Simulation summary

orthorhombic DyRhSi [Pnma] was studied in isotropic Eliashberg theory in r2SCAN, where its superconducting transition temperature from isotropic Eliashberg theory equals 0.4 K. orthorhombic Y6Ag2In [Immm] was studied in isotropic Eliashberg theory in PBEsol, where its superconducting transition temperature from isotropic Eliashberg theory equals 0.5 K. Within Eliashberg theory (on r2SCAN's linear response, with PBEsol's spin-orbit correction), rhombohedral Pb4As3 [R-3m] (spin-orbit: if heavy) is found to have a superconducting transition temperature from isotropic Eliashberg theory of 1.4 K, a T_c (anisotropic Eliashberg, r2SCAN, any SOC correction included) of 1.5 K, an EPC constant λ of 0.60, a r2SCAN logarithmically averaged phonon energy ħω_log, with the spin-orbit coupling correction if any of 8.4 meV, a linear specific heat coefficient γ_el (r2SCAN, incl. any SOC correction) of 9.48 mJ/(mol K²) and an intrinsic London penetration depth from r²SCAN, with any correction for spin-orbit coupling of 67 nm. monoclinic Zr5O2 [C2/c] was studied in isotropic Eliashberg theory in r2SCAN, where its superconducting transition temperature from isotropic Eliashberg theory equals 0.0 K. Within isotropic Eliashberg theory in r2SCAN, tetragonal Sc4Pd3Cu [P4/mmm] is found to have a superconducting transition temperature from isotropic Eliashberg theory of 0.1 K. Ba3GaGe3 [Imm2] was studied in isotropic Eliashberg theory in r2SCAN, where its superconducting transition temperature from isotropic Eliashberg theory equals 2.1 K. orthorhombic ScCuSi [Pnma] (spin-orbit: if heavy) was studied in isotropic Eliashberg theory in r2SCAN, where its superconducting transition temperature from isotropic Eliashberg theory equals 0.0 K. Within isotropic Eliashberg theory in r2SCAN, tetragonal LaCu2Ga2 [I4/mmm] (spin-orbit: if heavy) is found to have a superconducting transition temperature from isotropic Eliashberg theory of 2.8 K.